We ran PBEsol on r2SCAN+rVV10 geometries on a shorted capacitor of polar (Pca21) Hf0.5Zr0.5O2 (001) between Mo(110) electrodes (8 cation planes thick, ordered alloy, bcc Mo strained to fit the film, abrupt single-domain model, polarization counted from cubic fluorite, with Al in place of all the outermost cations and 1/2 O removed for each outermost cation at its top interface, at the top electrode) (remark: the same calculation in r2SCAN+rVV10 missed its lab check; includes any change in the interface's bonding) and found that its ΔΦ_B for electrons (P away from electrode − P toward electrode) is 1.63 eV. We ran CCSD(T)//PBE0-D3(BJ) on the gas-phase reaction InMe2(NEt2) → InMe2 + NEt2 (remark: not checked against measurements) and found that its ΔH_diss(298 K) of the bond is 269.4 kJ mol⁻¹. When breakdown of Al(CH3)2 already adsorbed on copper (111) into Al(CH3)* and CH3* is calculated with optB88-vdW//rev-vdW-DF2 (remark: the same calculation in rev-vdW-DF2 missed its lab check), the activation energy (E_a) relative to the adsorbed reactant state is 0.59 eV. When the reaction Ti(N(CH3)2)2(C2H4)Cl* → Ti(N(CH3)2)2Cl* + C2H4* on Al-terminated γ-TiAl(110) is calculated with harmonic transition-state theory on rev-vdW-DF2 (remark: this method missed its lab check on barriers; the program warned about an electronic state), the 200 °C forward rate constant, log10(k/s⁻¹) is 7.9, the 300 °C forward rate constant, log10(k/s⁻¹) is 9.0, the 400 °C forward rate constant, log10(k/s⁻¹) is 9.7 and the log10 of the reverse reaction rate per site in s⁻¹ at unit coverages and 300 °C is 7.6. We ran r2SCAN+rVV10 on a short-circuited SrNbO3/KNbO3/SrNbO3 (001) capacitor with a tetragonal P4mm film and NbO2-terminated electrodes (17 cation planes thick, ending in KO, cubic perovskite SrNbO3 strained to fit the film, abrupt single-domain model, polarity named as it started, planes counted from the interface that the polarization points away from) (remark: not checked against measurements; the film lost most of its polarization as it relaxed) and found that its average cation Bader charge in cation layer 13 is 0.83 e, its average cation Bader charge in cation layer 14 is 2.82 e, its average cation Bader charge in cation layer 15 is 0.83 e, its average cation Bader charge in cation layer 16 is 2.80 e and its average cation Bader charge in cation layer 17 is 0.83 e. We ran CCSD(T)//ωB97X-D3(BJ) on the gas-phase dissociation GeH2(NH2)2 → GeH(NH2)2 + H (remark: not checked against measurements) and found that its bond dissociation energy at 0 K is 3.51 eV. When an isolated N⁰–Sc⁰ atom pair (lowest state identified, spin-unrestricted SCF) is calculated with scalar-relativistic LDA (remark: the basis may hold a barely bound electron too tightly; unlike r2SCAN's), the 2M_S at R = 0.5 Å is 2. We ran binary-encounter-Bethe (BEB) theory on Hartree-Fock orbitals with an ωB97M-V threshold on gaseous GaH2(NHMe) (name: dihydrido(methylamido)gallium) (remark: not checked against measurements) and found that its total electron ionization cross section at 10 eV is 0.168 Å², its total electron ionization cross section at 12 eV is 0.526 Å², its total electron ionization cross section at 15 eV is 1.48 Å², its total electron ionization cross section at 20 eV is 3.44 Å², its total electron ionization cross section at 30 eV is 6.22 Å² and its total electron ionization cross section at 50 eV is 8.49 Å². When gaseous WI5⁺ (singlet, cation of: tungsten pentaiodide) is calculated with ωB97X-D3(BJ) (remark: a ground state's spin is unsure; the ion may have a lower form), the length of the shortest bond between central W and ligand I is 2.507 Å, the largest W–I separation between centre and ligand is 2.656 Å, the min ∠I-W-I is 80 ° and the largest iodine–tungsten–iodine bond angle is 159 °. When CsCl-type RhAl(110) roughened by a half-monolayer strip of its own atoms between two straight steps (terrace width of about 12.6 Å, 75 Å² surface unit cell) is calculated with LAK + Boltzmann transport (remark: the same calculation in r2SCAN missed its lab check on pure metals), the diffusivity of surface scattering, 1 - p (0 if perfectly specular) is 0.330, the dρ/d(1/t) per surface in the thick-film limit, averaged over transport directions is 9.65 μΩ cm nm, the single-surface contribution to Δρ·d in a thick film with [001] current parallel to the steps is 10.21 μΩ cm nm and the (ρ − ρ_bulk)·t per surface of a thick film (current along [1-10], ⊥ steps) is 9.05 μΩ cm nm. When C2H4/Pt(111) is calculated with detailed balance with unit sticking on optB88-vdW//rev-vdW-DF2 (remark: the same calculation in rev-vdW-DF2 missed its lab check on binding energies), the log10(k_d/s⁻¹) for desorption at 200 °C is 2.1, the log10(k_d/s⁻¹) for desorption at 300 °C is 4.6 and the log10(k_d/s⁻¹) for desorption at 400 °C is 6.4. We ran r2SCAN+rVV10 on an Al atom (bonded to Cl, and to O of the surface) of intact adsorbed AlCl on OH-terminated α-cristobalite SiO2(101) bearing 4.9 single Si–OH groups per square nanometer (0.61 nm⁻² coverage) (remark: at best metastable, as a reacted form is lower) and found that its bond length d(Al-Cl) is 2.22 Å, its adsorbate–substrate bond distance d(Al–O) is 2.09 Å and its height above the topmost non-hydrogen atom of the adsorbate-free surface is 1.3 Å. We ran PBEsol (partly with r2SCAN force constants) + T-matrix and Boltzmann transport on H_i in zinc-blende indium phosphide (q = +1, defect density 1×10²⁰ cm⁻³, without phonon-carrier scattering) (remark: the same calculation in r2SCAN missed its lab check on dopants that give free carriers; the defect's scattering is probably a little low; rough, as an atom is too loosely held to be harmonic) and found that its phonon thermal conductivity at 300 K with mean free paths limited to 20 nm by boundary scattering is 3.51 W/m-K, its phonon thermal conductivity at 300 K with mean free paths limited to 100 nm by boundary scattering is 6.90 W/m-K and its phonon thermal conductivity at 300 K with mean free paths limited to 1000 nm by boundary scattering is 11.1 W/m-K. When a Ge atom (bonded to 1 O at 1.80 Å, 1 Si at 2.38 Å and 2 Ge at 2.44 to 2.54 Å; 0.6 Å into the Ge from the interface) in a stack of SiO2/Ge(001) interface is calculated with PBEsol ΔSCF on HSE06 geometries (remark: atoms' shifts narrowly missed their lab check; one small model of the interface), the Ge 2p core-level shift with respect to the mean binding energy in the germanium interior is 0.28 eV, the Ge 2p BE shift due to initial-state effects, relative to the average BE inside the Ge is -0.09 eV and the final-state part of the Ge 2p CLS (vs. Ge interior mean) is 0.37 eV. We ran r2SCAN+rVV10 on a 4-atom Ta cluster on monolayer 1T-HfS2 (lowest form found, unreacted with the surface) (remark: this method missed its lab check; a much lower form may have been missed; rests on an intact structure that is metastable against reacting with the surface) and found that its adatom detachment energy (one atom, final state an isolated adatom) is 1.51 eV. We ran detailed balance with unit sticking on rev-vdW-DF2 on WF3 adsorbed on W(110) (remark: this method missed its lab check on binding energies) and found that its log10(k_d/s⁻¹) for desorption at 200 °C is -38.9, its log10(k_d/s⁻¹) for desorption at 300 °C is -29.0 and its log10(k_d/s⁻¹) for desorption at 400 °C is -22.0. When HfO2 (Pbcn, SG 60) with dysprosium at 6.25% of cation sites, charge neutrality being kept by oxygen vacancies at 1.56% of oxygen sites (stress-free, Hf30Dy2O63 SQS supercell, one configuration) is calculated with HSE06 on r2SCAN+rVV10 geometries (remark: not checked against measurements), the energy relative to the polar orthorhombic Pca2_1 phase is 30.4 meV per formula unit. We ran harmonic transition-state theory on optB88-vdW//rev-vdW-DF2 on the elementary step CH3CH2CH3* → CH3CH2CH2* + H* on the Ni-terminated (100) surface of δ-Ni2Si (axes b < a < c) (remark: the same calculation in rev-vdW-DF2 missed its lab check on barriers) and found that its 200 °C forward rate constant, log10(k/s⁻¹) is 4.1, its 300 °C forward rate constant, log10(k/s⁻¹) is 5.6, its 400 °C forward rate constant, log10(k/s⁻¹) is 6.7, its log10 of the reverse reaction rate per site in s⁻¹ at unit coverages and 300 °C is 9.4 and its log10 γ at 300 °C, γ = reaction probability per gas-surface collision is -5.4. When cyclo[C(CHCH3)CHCHCHCHCH] adsorbed on Ru(0001) is calculated with optB88-vdW//rev-vdW-DF2 (remark: the same calculation in rev-vdW-DF2 missed its lab check), the energy of formation from CH4(g) and H2(g) is 5.05 eV. We ran ωB97M-V//ωB97X-D3(BJ) on gaseous ScBr2(NH2) (name: amidodibromoscandium) (remark: not checked against measurements) and found that its ionization energy without geometry relaxation is 10.24 eV, its adiabatic IE is 9.43 eV, its E(neutral) − E(anion) with both at the neutral equilibrium geometry is 1.02 eV, its adiabatic EA is 1.30 eV and its anion VDE is 1.51 eV. We ran r2SCAN-D4/SMD//B3LYP-D4 on the aqueous cleavage of the Ge-O bond of Ge(GeH3)3-OH (a cluster model of germanium) by HF2⁻ (3 further explicit waters, etchant at 1 mol/L, associative path) (remark: this method missed its lab check; the change with temperature is unreliable) and found that its log10 of the pseudo-first-order Eyring rate constant per bond in s⁻¹ at 80 °C and 1 mol/L etchant is 4.5. We ran DD-PBE0 on a-InGaZnO4 with interstitial H (remark: a learned potential made the glass; not checked against measurements; some of its traps are shallow in r2SCAN, and may ionise in a larger cell) and found that its standard deviation over samples of the +1/-1 transition level, between each charge's most stable site is 0.17 eV. We ran HSE06 on an O vacancy holding two H in amorphous In-Ga-Zn oxide (In:Ga:Zn = 2:3:1) (remark: a learned potential made the glass; not checked against measurements) and found that its SD across sites of the lowest single-hop E_a (2 M–H → M–H + OH, charge state 0) is 0.61 eV. We ran ωB97M-V/C-PCM//B3LYP-D4 on the aqueous oxidation of the Si-H bond of Si(OH)-H on an edge of a ten-atom cage cut from silicon and capped with H, as on a (100) face (a cluster model of silicon) by HO2⁻ (3 additional explicit water molecules, 1 M etchant, stepwise oxidation) (remark: this method missed its lab check; probably too high, as this functional overestimates saddles with a long O-O bond) and found that its effective activation Gibbs energy at 25 °C (maximum rise above the lowest preceding minimum, reactants included) is 61.2 kJ mol⁻¹ and its log10 of the pseudo-first-order Eyring rate constant per bond in s⁻¹ at 25 °C and 1 mol/L etchant is 2.1.